Simulation summary

With v2-sregTM, we obtain for Mg6CdO7 in I4/mmm (on the lattice of Mg6ZnO7) a calculated smallest direct gap of 3.822 eV. Calculations on CsK4CuO2Se in P4/mmm, #123 (under uniaxial strain of +1.5% in the [001] direction, other dimensions fixed) with PBEsol+D3 yield an energy relative to the unstrained cell of 1.157 meV/atom and a uniaxial stress, positive in tension of 0.893 GPa.